Calculated properties

formula, space group, system, functional, result
Cu3TaTeSe3, R3m, -, HSEsol, E_f -0.58 eV per atom
rhombohedral Hf4CN(01-12) surface, R-3m, -, r2SCAN meta-GGA, WF 3.56 eV
Al3VO6, R-3, -, r2SCAN meta-GGA, E_f -3.13 eV per atom
ZnPtTeO6, P312, -, r2SCAN meta-GGA, shear modulus G 63 GPa; Young modulus 165 GPa
Zn2SCl2, I-4m2, -, "r2SCAN+U, scaled to measurement", r2SCAN+U-derived photon energy of Mn(II) emission 2.36 eV
cubic Pd8Be, Fm-3m, -, r2SCAN meta-GGA, total magnetic moment per atom 0.00 μB/atom
monoclinic LiMgZnBeScSe5, Pm, -, r2SCAN meta-GGA, cell volume per atom 20.6 Å^3/atom
orthorhombic Ir4GaB3, Pmmm, no spin, r2SCAN meta-GGA, E_f -0.16 eV per atom
monoclinic GdCu2O4, C2/c, -, r2SCAN+U, total magnetic moment per atom 0.00 μB/atom
monoclinic Rb2WS4 (rubidium tetrathiotungstate), P21/m, -, HSE06+D3, total magnetic moment per atom 0.00 μB/atom
V5Mn4Fe2, I4/mmm, (118) surface, r2SCAN meta-GGA, WF 3.79 eV
rhombohedral Cr2W2O9, R-3c, -, r2SCAN+U, shear modulus G 128 GPa; Young modulus 318 GPa
half-Heusler ZrRuTe(110) surface, -, -, RPBE, ΔE_C (RPBE) 2.84 eV
tetragonal CuAlGe2P4, I-4, -, HISS, computed HISS band gap 1.84 eV; computed difference between the lowest direct and fundamental band gaps (E_dir − Eg) in HISS 0.13 eV
InN, F-43m, -, "the study of doping limits (r2SCAN, against HSE06's band edges)", "lowest Fermi level attainable by p-type doping, referenced to the VBM 0.10 eV; n-type doping limit (E_CBM − EF) -2.44 eV"
rhombohedral KZr3O2N2, R-3m, -, r2SCAN meta-GGA, shear modulus G 90 GPa